When a random alloy of Al0.25Tb0.75B2 in P6/mmm is calculated with DFT-r2SCAN, the volume is 11.7 Å³ per atom.

When Bi2SbSe3 in P-3m1 is calculated with r²SCAN+rVV10, the volume is 29.6 Å³ per atom.